compound; space group; theory; remark; net moment [μB per atom]
Fe5S12; C2/m; r2SCAN+rVV10; -; 0.00
Dy2NiCu2Ge5; P4mm, no. 99; r2SCAN meta-GGA; 4f moments left out; 0.00